VWSiN (#25); PET-MAD-S 1.6 (machine-learned potential); bulk modulus: 239 GPa
ScAgIn (Amm2); PET-OMat-S (machine-learned potential); bulk modulus: 72 GPa
Al$_2$ZrZn$_3$Ir$_6$ (#71); PET-OMat-S (machine-learned potential); bulk modulus: 208 GPa
Cu2ZnSiSe2Te2 (C2); PET-OMat-S (machine-learned potential); bulk modulus: 55 GPa
ordered CdS$_{0.8}$Te$_{0.2}$ (#160); DFT (PBEsol); bulk modulus: 55 GPa
GaPt$_2$TiLa (#119); HISS; bulk modulus: 135 GPa
PbPtS (#29); PET-MAD-S 1.6 (machine-learned potential); bulk modulus: 103 GPa
Hf2ZrSe5S (Cm); DFT (PBEsol); bulk modulus: 47 GPa
InPtZrLi (#216); MACE-MPA-0 (machine-learned potential); bulk modulus: 128 GPa
Pt5Al (P4/mmm); PET-OMAD-S (machine-learned potential); bulk modulus: 240 GPa
Be$_5$HgS$_3$Se$_3$ (#156); PET-OMat-S+D3(BJ) (machine-learned potential); bulk modulus: 79 GPa
ordered BSi$_{0.5}$Ge$_{1.5}$P (#5); DFT (PBEsol); bulk modulus: 111 GPa
SnSr$_6$GeNF (#216); DFT (PBEsol); bulk modulus: 41 GPa
AlIn$_2$P$_2$As (#8); DFT (PBEsol); bulk modulus: 68 GPa
CdAg$_2$GeSeS$_3$ (#8); PET-MAD-S 1.6+D3(BJ) (machine-learned potential); bulk modulus: 50 GPa
SrPb2Te3 (P-3m1); PET-OMAD-S (machine-learned potential); bulk modulus: 38 GPa